Task: estimate the PBEsol ΔSCF on r2SCAN+rVV10 geometries result for a surface Al atom (bonded to 3 N, and to C of the adsorbate; 0.1 Å above the adsorbate-free surface's top heavy atom) beside intact adsorbed AlEt3 on pristine AlN(10-10) (adsorbate coverage of 1.08 per nm²) (remark: its lab check passed, but had no case like this; partly dissociated, with a bond stretched by over 18%; its calibration, in a metal, may not carry over; at best metastable, as a reacted form is lower).
Answer: core-level Al 2p3/2 binding energy (from the vacuum level of the adsorbate-free surface, calibrated to one measured line) 78.02 eV